Q: What does PBEsol give for the WRu4Al3 (100) surface (I4/mmm) (10.6-Å-thick slab)?
A: The D(E) averaged from about 0.2 eV below to about 0.2 eV above EF is 0.605 states/eV per atom.

Task: estimate the r2SCAN result for a thin film exposing the (110) face of Ba2MgAu (ca. 8 Å thick, in the ordered crystal's own setting, outermost Au sites occupied by Ag).
Answer: D(E) averaged from about 0.2 eV below to about 0.2 eV above EF 1.063 states/eV per atom

Q: What does HSE06 give for the NbAu4 (101) surface (I4/mmm) (11.4-Å-thick slab)?
A: The D(E) averaged from about 0.2 eV below to about 0.2 eV above EF is 0.423 states/eV per atom.

Task: estimate the r2SCAN result for the PdAl4Si (110) surface (I41/amd) (8.4-Å-thick slab).
Answer: D(E) averaged from about 0.2 eV below to about 0.2 eV above EF 0.332 states/eV per atom

Task: estimate the r2SCAN result for the Co4PdAl5 (110) surface (P4/mmm) (6.0-Å-thick slab).
Answer: D(E) averaged from about 0.2 eV below to about 0.2 eV above EF 0.455 states/eV per atom, spin polarization around the Fermi energy -7.82 % and maximum atom-resolved spin moment 1.109 μ_B

Task: estimate the r2SCAN result for the PuOBr (100) surface (P4/nmm) (8.1-Å-thick slab) (remark: doubtful).
Answer: D(E) averaged from about 0.2 eV below to about 0.2 eV above EF 1.121 states/eV per atom and spin polarization around the Fermi energy 100 %

Task: estimate the PBEsol result for the BaMnN3 (100) surface (Cmcm) (8.3-Å-thick slab).
Answer: D(E) averaged from about 0.2 eV below to about 0.2 eV above EF 0.437 states/eV per atom

Q: What does r2SCAN give for MnRu2As (Fm-3m)?
A: The D(E) averaged from about 0.2 eV below to about 0.2 eV above EF is 0.574 states/eV per atom, the avg. Fermi velocity vF is 3.380 10⁵ m/s, the spin polarization around the Fermi energy is 91.39 % and the maximum atom-resolved spin moment is 3.617 μ_B.

Task: estimate the HSE06 result for a thin film exposing the (100) face of MgLa2Ga2 (ca. 8 Å thick, in the ordered crystal's own setting, outermost Ga sites occupied by Sn).
Answer: D(E) averaged from about 0.2 eV below to about 0.2 eV above EF 0.560 states/eV per atom

Task: estimate the r2SCAN+D3(BJ) result for a 2D sheet of Nb2Se (P4/nmm) (number of layers: 1).
Answer: D(E) averaged from about 0.2 eV below to about 0.2 eV above EF 0.613 states/eV per atom

Task: estimate the r2SCAN+rVV10 result for the MoCu (110) surface (P4/mmm) (7.2-Å-thick slab).
Answer: D(E) averaged from about 0.2 eV below to about 0.2 eV above EF 0.833 states/eV per atom

Task: estimate the HISS result for La2CoSi (R3m).
Answer: D(E) averaged from about 0.2 eV below to about 0.2 eV above EF 0.719 states/eV per atom and avg. Fermi velocity vF 3.270 10⁵ m/s

Q: What does r2SCAN+rVV10 give for the MnRh2Ga (110) surface (Fm-3m) (8.4-Å-thick slab)?
A: The D(E) averaged from about 0.2 eV below to about 0.2 eV above EF is 0.649 states/eV per atom, the spin polarization around the Fermi energy is 31.95 % and the maximum atom-resolved spin moment is 4.202 μ_B.

Task: estimate the HSE06 result for the Nb2PtAl3 (10-10) surface (P63/mmc) (4.5-Å-thick slab).
Answer: D(E) averaged from about 0.2 eV below to about 0.2 eV above EF 0.724 states/eV per atom

Q: What does HISS give for the (10-10) surface of TiNi3Zn2 (P-3m1) (7.1 Å film)?
A: The D(E) averaged from about 0.2 eV below to about 0.2 eV above EF is 0.437 states/eV per atom.

Task: estimate the HSE06 result for the Nb3As2P (010) surface (Imm2) (10.2-Å-thick slab).
Answer: D(E) averaged from about 0.2 eV below to about 0.2 eV above EF 0.368 states/eV per atom

Task: estimate the HSE06 result for V3W5 (P4/mmm).
Answer: D(E) averaged from about 0.2 eV below to about 0.2 eV above EF 0.454 states/eV per atom

Q: What does PBEsol give for the Co3Ni (100) surface (Pmmn) (6.0-Å-thick slab)?
A: The D(E) averaged from about 0.2 eV below to about 0.2 eV above EF is 0.930 states/eV per atom, the spin polarization around the Fermi energy is -62.84 % and the maximum atom-resolved spin moment is 1.760 μ_B.

Task: estimate the r2SCAN result for MnCuGa (P63/mmc).
Answer: D(E) averaged from about 0.2 eV below to about 0.2 eV above EF 0.489 states/eV per atom, spin polarization around the Fermi energy -54.80 % and maximum atom-resolved spin moment 3.812 μ_B

Task: estimate the r2SCAN result for a thin film exposing the (110) face of Hf2Au3Cu (slab thickness of about 7 Å).
Answer: D(E) averaged from about 0.2 eV below to about 0.2 eV above EF 0.462 states/eV per atom

Task: estimate the rMS-RPBEl result for the (100) surface of TaPd3 (Pmmn) (9.1 Å film).
Answer: D(E) averaged from about 0.2 eV below to about 0.2 eV above EF 0.687 states/eV per atom

Task: estimate the r2SCAN+SOC result for 211 MAX phase Hf2AlC.
Answer: D(E) averaged from about 0.2 eV below to about 0.2 eV above EF 0.285 states/eV per atom

Task: estimate the r2SCAN result for the LaGe (100) surface (Cmcm) (11.3-Å-thick slab).
Answer: D(E) averaged from about 0.2 eV below to about 0.2 eV above EF 0.762 states/eV per atom

Task: estimate the r2SCAN+SOC result for BaSrPtSi (R3m).
Answer: D(E) averaged from about 0.2 eV below to about 0.2 eV above EF 0.793 states/eV per atom and avg. Fermi velocity vF 2.857 10⁵ m/s

Task: estimate the r2SCAN+rVV10 result for Rb2CrCl4 (I4/mmm).
Answer: D(E) averaged from about 0.2 eV below to about 0.2 eV above EF 0.115 states/eV per atom, spin polarization around the Fermi energy 100 % and maximum atom-resolved spin moment 3.646 μ_B
In the lab, it shows an ordered moment of 3.8 μB (K2NiF4 type, for Cr, 4.3 K, neutron scattering).

Task: estimate the HSE06 result for the V4AuCuC2 (11-20) surface (P-6m2) (7.2-Å-thick slab).
Answer: D(E) averaged from about 0.2 eV below to about 0.2 eV above EF 0.539 states/eV per atom

Task: estimate the optB88-vdW result for Sc4TiN5 (I4/mmm).
Answer: D(E) averaged from about 0.2 eV below to about 0.2 eV above EF 0.164 states/eV per atom

Task: estimate the r2SCAN result for the (110) surface of Sc3Zr (P4/mmm) (9.0 Å film).
Answer: D(E) averaged from about 0.2 eV below to about 0.2 eV above EF 1.818 states/eV per atom

Q: What does OFR2 give for SrCoNiP2 (I-4m2)?
A: The D(E) averaged from about 0.2 eV below to about 0.2 eV above EF is 0.764 states/eV per atom, the spin polarization around the Fermi energy is -19.53 % and the maximum atom-resolved spin moment is 0.670 μ_B.

Task: estimate the HSE06 result for the (110) surface of CaPtPdIn (F-43m) (4.7 Å film) (remark: doubtful).
Answer: D(E) averaged from about 0.2 eV below to about 0.2 eV above EF 0.258 states/eV per atom

Q: What does PBEsol give for Ta5Rh (P4/mmm)?
A: The D(E) averaged from about 0.2 eV below to about 0.2 eV above EF is 0.793 states/eV per atom, the GH is 66.49 GPa, the modulus of elasticity (Hill average) is 181.6 GPa, the second-order elastic constant C11 is 290.6 GPa, the second-order elastic constant C12 is 214.2 GPa and the second-order elastic constant C13 is 178.0 GPa.

Q: What does PBEsol give for the (110) surface of WPd2Ag (P4/mmm) (3.9 Å film)?
A: The D(E) averaged from about 0.2 eV below to about 0.2 eV above EF is 0.781 states/eV per atom.